DFT results

| formula | case | theory | mean bond length from Ru to the ligand's N [Å] | mean bond length from Ru to water [Å] | number of hydrogen bonds donated to the outer waters | number of hydrogen bonds accepted from the outer waters |
|---|---|---|---|---|---|---|
| aqueous-phase [Ru(NO2)(H2O)5]2+ | octahedral, doublet, ligand bound by 1 N; ligand, in any protonation state: nitrite | B3LYP-D4/C-PCM with 12 explicit outer waters | 2.013 | 2.061 | 10 | 4 |